First-principles data

According to GGA-PBEsol, ZrTi$_{2}$NbGe$_{2}$ (zirconium titanium niobium germanide) (P4mm, #99) has a DOS near E$_{F}$ (about ±0.2 eV) of 0.767 states/eV per atom, a modulus of rigidity (Hill average) of 69.78 GPa, an E$_{VRH}$ of 181.7 GPa, a second-order elastic constant C$_{11}$ of 204.1 GPa, a second-order elastic constant C$_{12}$ of 148.6 GPa and a second-order elastic constant C$_{13}$ of 92.44 GPa.

According to GGA-PBEsol, the Ti-Pt-Al compound TiPtAl$_{2}$ (P4/mmm, #123) has a DOS near E$_{F}$ (about ±0.2 eV) of 0.366 states/eV per atom, a mean Fermi speed of 3.714 10⁵ m/s, a modulus of rigidity (Hill average) of 62.73 GPa, an E$_{VRH}$ of 165.2 GPa, a second-order elastic constant C$_{11}$ of 211.4 GPa and a second-order elastic constant C$_{12}$ of 106.0 GPa.

According to HSE, Hf$_{2}$CAl (R3m, #160) has a DOS near E$_{F}$ (about ±0.2 eV) of 0.206 states/eV per atom and a mean Fermi speed of 6.982 10⁵ m/s.

According to DFT-LDA, the W-Al compound W$_{2}$Al$_{3}$ (P4/m, #83) has a DOS near E$_{F}$ (about ±0.2 eV) of 0.608 states/eV per atom.

According to DFT-LDA, the Pd-Pt-Bi compound PdPt$_{2}$Bi$_{2}$ (R-3m, #166) ((0001) biaxial strain, ε = +2%) has a DOS near E$_{F}$ (about ±0.2 eV) of 0.448 states/eV per atom, an energy difference ΔE with respect to the unstrained lattice of 8.463 meV per atom and a direction-averaged in-plane stress σ$_{ip}$ (positive for tension) of 3.206 GPa.

At the WC level, Hf2B (R3m) shows a DOS near E$_{F}$ (about ±0.2 eV) of 0.587 states/eV per atom.

According to r²SCAN, Ga$_{3}$PBi$_{2}$ (P3m1, #156) has a DOS near E$_{F}$ (about ±0.2 eV) of 0.099 states/eV per atom.

According to r2SCAN+rVV10, the Ta-Cr-Mn compound Ta$_{2}$Cr$_{3}$Mn (R-3m, #166) (lattice parameters set to Ta$_{2}$V$_{3}$Mn values) has a DOS near E$_{F}$ (about ±0.2 eV) of 1.450 states/eV per atom.

According to HSE, Ni2Si (Fm-3m) has a DOS near E$_{F}$ (about ±0.2 eV) of 0.490 states/eV per atom and a mean Fermi speed of 6.716 10⁵ m/s.

According to r²SCAN, Ta2TiN3 (Cm) has a DOS near E$_{F}$ (about ±0.2 eV) of 0.544 states/eV per atom, a free-carrier plasma energy averaged over all directions of 3.518 eV and a direction-averaged ρλ of 12.86 10⁻¹⁶ Ω m².

According to HSE, ordered Cd$_{0.5}$Zn$_{0.5}$GeBi$_{2}$ (I-4, #82) ((001) biaxial strain, ε = -3%) has a DOS near E$_{F}$ (about ±0.2 eV) of 0.041 states/eV per atom, an energy difference ΔE with respect to the unstrained lattice of 10.74 meV per atom and a direction-averaged in-plane stress σ$_{ip}$ (positive for tension) of -1.783 GPa.

At the vdW-DF3-opt1 level, the Pt-Pd-Ag compound PtPdAg$_{4}$ (Pmmm, #47) shows a DOS near E$_{F}$ (about ±0.2 eV) of 0.304 states/eV per atom.